Calculated properties

CaF2 (calcium difluoride) (#62); DFT (r2SCAN); bulk modulus: 85 GPa [observed: bulk modulus 74.5 GPa (PbCl2 type)]
V5RhIr4 (P4/mmm); DFT (r2SCAN); Re(ε) at 633 nm: 7.8; Im(ε) at 633 nm: 36
Cu2GeSe4 (#121); DFT (r2SCAN); orbital-resolved DOS at EF for Cu 3d (eV⁻¹ per Cu atom): 0.74; orbital-resolved DOS at EF for Ge 4s (eV⁻¹ per Ge atom): 0.014; orbital-resolved DOS at EF for Ge 4p (eV⁻¹ per Ge atom): 0.063; orbital-resolved DOS at EF for Se 4p (eV⁻¹ per Se atom): 0.97
Pd3Sc2 (#63); DFT (r2SCAN); dip position in the reflection spectrum: 440 nm; minimum reflectance of the dip: 33 %